compound	symmetry	case	method	remark	result
Ca2FeSbO6	P21/c	neutral Ca vacancy, 40-atom cell	PBEsol	not the ground state	M_tot per cell 18 μB; largest local magnetic moment (spin contribution) 3.634 μB
AlInPSb	Cc, No. 9	Sn_Sb center, 1 in every 8 substituted	r²SCAN	doubtful: the moment doesn't fit the electron count, so bands are partly filled on this k-mesh	M_tot per cell 0.833 μB; largest local magnetic moment (spin contribution) 0.137 μB
Cr₂O₇Si₂	C2/m, No. 12	Ni_Cr center, 1 in every 6 substituted	PBEsol	not the ground state	M_tot per cell 16 μB; largest local magnetic moment (spin contribution) 2.457 μB
GaInN₄Sc₂	R3m, No. 160	Hg_In center, 1 in every 4 substituted	PBEsol	doubtful: the moment doesn't fit the electron count, so bands are partly filled on this k-mesh	M_tot per cell 0.881 μB; largest local magnetic moment (spin contribution) 0.127 μB
Mg₂O₄Si	P3̄m1, No. 164	Pt_Mg center (site 2 of 2), with 12.5% platinum	r²SCAN	-	M_tot per cell 2 μB; largest local magnetic moment (spin contribution) 1.301 μB
Cd₃Mg₃S₄Te₂	P3m1, No. 156	Bi_Te center (next to 1 Cd and 3 Mg), 1 in every 8 substituted	LDA	doubtful: the moment doesn't fit the electron count, so bands are partly filled on this k-mesh	M_tot per cell 0.651 μB; largest local magnetic moment (spin contribution) 0.195 μB
CuNb₂O₆	P1̄, No. 2	Fe_Cu center, 1 in every 4 substituted	PBEsol	not the ground state	M_tot per cell 7 μB; largest local magnetic moment (spin contribution) 3.863 μB
GeMg₂O₄	I4₁/amd, No. 141	Mo_Ge center, 1 in every 4 substituted	mBJ	-	M_tot per cell 2 μB; largest local magnetic moment (spin contribution) 1.596 μB
KSb₂Se₄	P1̄, No. 2	neutral Se_Sb center (5-fold site), 28-atom simulation cell	r²SCAN	-	M_tot per cell 0.999 μB; largest local magnetic moment (spin contribution) 0.285 μB
α-As₂Te₃	C2/m, No. 12	Nb_As center (3-fold site), 1 in every 12 substituted	rVV10	doubtful: the moment doesn't fit the electron count, so bands are partly filled on this k-mesh	M_tot per cell 0.962 μB; largest local magnetic moment (spin contribution) 0.526 μB
CuMoO₄	Cmcm, No. 63	neutral Oᵢ center, 36-atom simulation cell	AK13	-	M_tot per cell 6 μB; largest local magnetic moment (spin contribution) 0.679 μB
NpOSe	P4/nmm, No. 129	Cl_Se center, 1 in every 8 substituted	HSE12s	-	M_tot per cell 25 μB; largest local magnetic moment (spin contribution) 3.053 μB
A-type Y2O3	P-3m1	Mo substituting for Y, 1 in 12	vdW-DF-C09	-	M_tot per cell 3 μB; largest local magnetic moment (spin contribution) 2.331 μB
Sr2Bi2O5	Pnma	Ge substituting for Bi (site 1 of 2), 1 in 8	LDA	-	M_tot per cell 0.996 μB; largest local magnetic moment (spin contribution) 0.434 μB
S₄Te₂VZr₂	Cm, No. 8	neutral Liᵢ center, 27-atom simulation cell	HISS	-	M_tot per cell 6.016 μB; largest local magnetic moment (spin contribution) 1.884 μB
AlGa₃N₆Sc₂	P2/m, No. 10	neutral V_Ga center (site 2 of 2), 24-atom simulation cell	revTPSS	doubtful: the moment doesn't fit the electron count, so bands are partly filled on this k-mesh	M_tot per cell 2.649 μB; largest local magnetic moment (spin contribution) 0.276 μB
stannite Cu2ZnGeS4	I-42m	Re substituting for Zn, 1 in 5	r2SCAN+D3(BJ)-ATM	doubtful: the moment doesn't fit the electron count, so bands are partly filled on this k-mesh	M_tot per cell 0.625 μB; largest local magnetic moment (spin contribution) 0.103 μB
CoNb₂Ni₃	P6₃/mmc, No. 194	Ru_Co center, 1 in every 6 substituted	PBEsol	doubtful	M_tot per cell 2.868 μB
LaO₉Ta₃	Pnma, No. 62	neutral Ta_La center, 52-atom simulation cell	r²SCAN	doubtful: the moment doesn't fit the electron count, so bands are partly filled on this k-mesh	M_tot per cell 1.113 μB; largest local magnetic moment (spin contribution) 0.482 μB
K₂Li₂O₄Pb	C2/m, No. 12	neutral Fᵢ center, 27-atom simulation cell	PBEsol	-	M_tot per cell 1 μB; largest local magnetic moment (spin contribution) 0.548 μB
BC₄N₄Rb	I4₁/a, No. 88	Si_B center, 1 in every 4 substituted	r²SCAN	-	M_tot per cell 1 μB; largest local magnetic moment (spin contribution) 0.128 μB
Co3Se4O10Cl2	C2/m	Fe substituting for Co (site 2 of 2), 1 in 6	r²SCAN	-	M_tot per cell 19 μB; largest local magnetic moment (spin contribution) 3.541 μB
OSrTeZn	P6₃mc, No. 186	neutral V_Sr center, 32-atom simulation cell	PBEsol	doubtful	M_tot per cell 0.207 μB; largest local magnetic moment (spin contribution) 0.027 μB
ZrPdSi	Pnma	V substituting for Zr, 1 in 8	r²SCAN	-	M_tot per cell 0.952 μB; largest local magnetic moment (spin contribution) 1.663 μB